First-principles data

Q: What does rev-vdW-DF2 give for the reaction I2* → 2 I* on Al-terminated Al3Ti(110) (remark: this method missed its lab check; no saddle, as the path falls straight to the products; a reactant or product has no intact minimum)?
A: The peak energy of the proposed reaction pathway with respect to the gaseous reactant is -2.69 eV.

Task: estimate the HISS result for V_O + 2 H near the a-HfO2/a-SiO2 interface (0.3 Å into the amorphous HfO2 from interface 1) (remark: one site in one model; shallow levels aren't counted; the passivant doesn't stay bonded at the defect; a nearby site is lower; a lower state of another sort isn't counted).
Answer: stable charge state at the a-HfO2 VBM 4 e and charge state of lowest formation energy at the conduction band minimum of amorphous HfO2 -2 e

Task: estimate the a mean-field microkinetic model on optB88-vdW//rev-vdW-DF2 (worse than guessing on published processes) result for ruthenium thermal ALD on the Ru(0001) surface by alternating RuF5 and NH3 pulses (doses: 10 Pa for 2 s then 100 Pa for 10 s, with 5 s purges) (remark: this model missed its lab check; self-limited growth).
Answer: net GPC (Ru, 400 °C) 0.65 atoms/nm²

Task: estimate the PBE0-D3(BJ)//ωB97X-D3(BJ) result for the gas-phase reaction Hf(CH3O)(MeCp)2(CH3) + Si(OH)(NH2)3 → Hf(OSi(NH2)3)(CH3O)(MeCp)(CH3) + MeCpH (second reactant: a molecular model of a silanol on nitride; surface modeled: silicon nitride; MeCpH: 1-methylcyclopentadiene) (remark: not checked against measurements).
Answer: ΔH of reaction at 298 K -21.7 kJ mol⁻¹